Compound, Symmetry, System, Theory, Remark, Energy of substitution [eV]
α-Al2O3, R-3c, "N substituting for O, 1 in 24", PBEsol, -, 5.6
ordered Cd₀.₅Zn₀.₅Se₀.₅Te₀.₅, R3m, "Ag_Zn, 1 out of 7", PBEsol, -, 1.4
NiFe, R-3m, "Pd substituting for Ni, 1 in 16", PBEsol, -, 0.2
Rh3IrO8, C2/m, "In substituting for Rh (site 1 of 2), 1 in 6", RPBE, doubtful: it includes the strain energy of another functional's geometry, -0.6